DFT results

formula	system	method	remark	energy relative to bulk rutile (P42/mnm) and isolated H2O at 0 K [meV per cation]	bulk transformation energy from rutile (P42/mnm) to the polymorph from which the slab was cut [meV per cation]
a free-standing (001) film of 6 cation layers cut from α-PbO2-type (Pbcn) GeO2	indexed on a 4.3 × 5.3 × 4.8 Å cell, 2×1 cell, with 2 H2O taken up on each face per 46 Å² cell	PBEsol on r²SCAN+rVV10 geometries	not checked against measurements	172.4	98.0